r2SCAN meta-GGA predicts that KMg2V4Si8O24 in C2/m, monoclinic has a heat of formation of -2.88 eV atom⁻¹. r2SCAN meta-GGA gives In2TiNb12O33 in Cmmm, orthorhombic a heat of formation of -2.77 eV atom⁻¹. r2SCANh gives W(AsO3)(AsO4) in C2, monoclinic a heat of formation of -1.56 eV atom⁻¹. r2SCAN meta-GGA predicts that CoFe4Te4 in I4, tetragonal has a heat of formation of -0.08 eV atom⁻¹. r2SCAN meta-GGA predicts that Ta2Os in I4/mmm has a heat of formation of -0.35 eV atom⁻¹. r2SCAN+rVV10 gives Tm16BiTe26 in C2/m a heat of formation of -1.50 eV atom⁻¹. HSE06 hybrid DFT predicts that C51S in R3, rhombohedral has a heat of formation of 0.28 eV atom⁻¹. r2SCAN+rVV10 predicts that Pr3AlN in Pm-3m, cubic has a heat of formation of -0.87 eV atom⁻¹. r2SCAN+U predicts that Ge2MoO6 in P42/mnm has a heat of formation of -1.93 eV atom⁻¹. r2SCAN+U+rVV10 predicts that CaCuGe2O6 in C2/c, monoclinic has a heat of formation of -2.03 eV atom⁻¹. r2SCAN+rVV10 predicts that LiSrAs in Pnma, orthorhombic has a heat of formation of -1.22 eV atom⁻¹. r2SCAN meta-GGA predicts that K2Mg2Te3 in Cmme has a heat of formation of -1.12 eV atom⁻¹.